1. Sc3Ti4N7 (R3): r²SCAN energy of formation -2.04 eV per atom
2. Zn2Mo3O8 (P63mc), (10-13) surface: r²SCAN+U (remark: may be polar) surface energy 1.30 J/m²